Compound	Symmetry	Case	Functional	Result
half-Heusler ZrCoSb	F-43m	at 300 K	r2SCAN	wavenumber below which modes carry 50% of the heat in a polycrystal with 100 nm grains 127 1/cm; wavenumber below which modes carry 90% of the heat in a polycrystal with 100 nm grains 194 1/cm
AlAg6F12	R-3	-	r2SCAN	calculated band-gap energy 0.00 eV
Bi3Se4Br	C2/m	-	r2SCAN+rVV10	Bi RMS displacement per axis at 0 K 0.039 angstrom; Se RMS displacement per axis at 0 K 0.045 angstrom; Br RMS displacement per axis at 0 K 0.054 angstrom
Ti2CaBaO6	Amm2	-	r2SCAN	frequency of the strongest Raman-active phonon 679 1/cm; % of total integrated Raman intensity in the dominant peak 11; absolute Raman scattering efficiency of the strongest line 230 ×10⁻⁹ per cm per sr; Raman scattering efficiency integrated over the whole spectrum 2200 ×10⁻⁹ per cm per sr; ⟨ε∞⟩ 4.82